Calculated properties

At the HSE06 hybrid DFT level, the (010) face of SrTeO4 (strontium tellurate) [P2/c] (d_slab = 12.1 Å) shows a calculated band gap of 3.9 eV.
At the HSE12 level, a sheet of NaAlP2Se6 [C2] (layer count 3) (remark: doubtful: differences from other cells or methods may come from unequal k-meshes, smearings or other settings) shows a calculated band gap of 3.3 eV.
According to r2SCAN meta-GGA, Ti2TaAlIr4Co8 [Fmm2] has a calculated band gap of 0.0 eV.
At the HSE06 hybrid DFT level, CaPt2GaSn [P4/nmm] shows a calculated band gap of 0.0 eV.
At the r2SCAN meta-GGA level, the (101) face of Sc5RhAg4 [P4/mmm] (d_slab = 6.5 Å) shows a calculated band gap of 0.0 eV.
At the HISS level, the (100) surface of Sc2Se3 [P21/m] (13.0 Å film) shows a calculated band gap of 2.1 eV. In the lab, bulk Sc2Se3 (Fddd) shows a band gap of 2.13 eV.
According to HISS+SOC, VMo [Pm-3m] has a calculated band gap of 0.0 eV.
According to mTASK, zinc-blende gallium bismuthide has a calculated band gap of 0.0 eV.
According to HSE06 hybrid DFT, Mg3Hf2ZrNi3 [Amm2] has a calculated band gap of 0.0 eV.
According to r2SCAN meta-GGA, the (110) face of FeCoPt4Ni4 [P4mm] (d_slab = 3.8 Å) has a calculated band gap of 0.0 eV.
According to PBEsol+DMFT, the (100) face of CuTa2O6 (copper(II) tantalate) [P-1] (d_slab = 14.6 Å) (remark: not the ground state) has a calculated band gap of 3.0 eV. In the lab, bulk CuTa2O6 (phase not stated) shows a band gap of 2.4 eV.
According to QSGW, NaAl2TaO6 [R-3] has a calculated band gap of 8.0 eV.
According to rev-vdW-DF2, ordered In0.5Al0.5Bi [I-42d] has a calculated band gap of 0.0 eV.
At the HSE06 hybrid DFT level, the (11-20) surface of RbAuTe [P63/mmc] (7.0 Å film) shows a calculated band gap of 2.2 eV.
At the WC level, the (11-20) face of ordered NaNbSe1.5S0.5 [P3m1] (d_slab = 7.0 Å) shows a calculated band gap of 0.0 eV.
At the HSEsol level, Nb2WSi3Ge3 [C2] shows a calculated band gap of 0.0 eV.
According to HSE06 hybrid DFT, a (100) film of BaAgSb (slab thickness of about 7 Å, surface indexed in the ordered cell) has a calculated band gap of 0.0 eV.
According to HSE12, the (110) surface of Sc2InAlN4 [P4/mmm] (8.9 Å film) has a calculated band gap of 1.8 eV.
At the HISS level, Sc3CuAl2 [P4/mmm] shows a calculated band gap of 0.0 eV.
At the HSE06 hybrid DFT level, La8N2P4BiSb [Amm2] shows a calculated band gap of 0.0 eV.
According to HSE06 hybrid DFT, the (110) face of ordered InP0.5As0.5 [P4/mmm] (d_slab = 8.3 Å) has a calculated band gap of 0.0 eV.
At the HSEsol level, the (001) surface of B-Ta2O5 [C2/c] (10.7 Å film) shows a calculated band gap of 4.3 eV. Measurements on bulk Ta2O5 (phase not stated) find a band gap of 4.2 eV (300 K).
According to DFT (PBEsol), the (001) face of FePt2 [I4_1/amd] (d_slab = 17.2 Å) has a calculated band gap of 0.0 eV.
According to HSE06 hybrid DFT, Hf4PdCu [P4/mmm] has a calculated band gap of 0.0 eV.